Simulation summary

Task: estimate the r2SCAN+U result for the (100) face of zircon GdVO4.
Answer: VBM depth below vacuum 7.51 eV

Q: What does r2SCAN+U give for the (100) face of NiSnF4 in C2/c?
A: The VBM depth below vacuum is 6.17 eV.